First-principles data

| compound | system | functional | remark | transition-state energy (relative to the free gas and the empty glass) [eV] |
|---|---|---|---|---|
| non-crystalline SiBCN with 8 atom % H (represented by Si$_{28}$B$_{24}$N$_{54}$C$_{8}$H$_{10}$) | reaction B-C + CH3OH → B-OCH3 + H-C of one molecule with one B-C bond, mean over 3 typical bonds | rev-vdW-DF2 on r2SCAN+rVV10 geometries | barely checked against measurements; the glass is a bond-switching model; this glass's gap and easiest reactions may be those of defects; probably about 0.2 eV too low, to judge by coupled cluster on molecules; many such bonds gave no path | 1.88 |